First-principles data

compound; symmetry; system; functional; work function [eV]
PdInGa (1 1 0); F-43m; -; r²SCAN; 4.38
KPt3Ga2 (30-31); P6/mmm; -; r²SCAN; 3.85
Mg4Cu3Si2; P312; (0001) surface; r²SCAN; 3.89
Sr2Sc3Ge4; Pnma; (011) surface; r²SCAN; 3.18